- SrCaU2O8 (strontium calcium uranium oxide) (P2/m, monoclinic): r²SCAN mean interatomic distance between strontium and its 8 nearest neighbouring atoms 2.519 Å, mean interatomic distance between calcium and its 8 nearest neighbouring atoms 2.466 Å